Calculated properties

At the DFT (r2SCAN) level, a pair made of Lu at the Hf position and Cu in an interstitial position (Lu_Hf–Cu_i) in monoclinic HfO2 (P2_1/c, No. 14) (charge +2, atom: O with 1 Cu at 1.82 Å, 2 Hf at 2.18 Å and 1 Lu at 2.30 Å, 1.8 Å from the defect) shows a Bader charge of O (ground state) of -1.17 e and a change in the Bader charge of O (from the perfect crystal) of 0.13 e.

At the DFT (r2SCAN) level, an In atom (bonded to 5 O; 3.65 Å from the defect) at an O vacancy with one H 2.9 Å away (charge -1; as H on metal; the missing O was bonded to 1 Ga and 2 Zn; the metals nearest to the vacant site are Ga at 1.5 Å, Zn at 1.7 Å, Zn at 1.8 Å, Zn at 2.7 Å and Ga at 3.3 Å) in a-In–Ga–Zn–O with cation ratio In:Ga:Zn = 1:3:6 (remark: not checked against measurements; a learned potential made the glass; metals trap two of the electrons, and in HSE06 such forms are almost never as stable as charge +1; without the cell's charged background, about 0.2 eV higher per unit of positive charge; with the core hole its sign may differ) shows an initial-state In 1s binding-energy shift (relative to its element's mean in the defect-free film) of 0.03 eV and an initial-state In 1s binding-energy shift (relative to the same atom without the defect) of -0.19 eV.

According to hybrid DFT (HSE06), V_Si near the SiO2/4H-SiC(11-20) interface (interface 1, site 0.7 Å inside 4H-SiC, with 3 C and 1 O nearest neighbours bonded) (remark: one site in one model; one charge is only metastable; not converged with the cell's size; this method missed its lab check) has a transition level above valence band of 4H-SiC (-3/-4) of 4.24 eV, a transition level below conduction band of 4H-SiC (-3/-4) of -1.10 eV, a transition level above valence band of amorphous SiO2 (-3/-4) of 6.64 eV and a transition level below conduction band of amorphous SiO2 (-3/-4) of 0.83 eV.

At the hybrid DFT (HSE06) level, an O vacancy with added NH near the interface of amorphous Al2O3 on β-Ga2O3(-201) (1.1 Å into the amorphous Al2O3 from interface 1) (remark: one site in one model; the passivant doesn't stay bonded at the defect) shows a net spin moment (charge state +3) of 1 μB and a largest Hirshfeld spin of one atom, on N (charge state +3) of 0.58 μB.